First-principles data

epsilon-ZnO₂H₂, start: r²SCAN by GW (G0W0 from r2SCAN) → computed bandgap 6.06 eV
Tl2TiTeO6 (R3) by HSE → computed bandgap 2.12 eV
KPdTe (P4/nmm) by r2SCAN+rVV10 → computed bandgap 0.00 eV
cubic PoO₂ (Fm3̄m, no. 225) by r2SCAN+rVV10 → computed bandgap 1.92 eV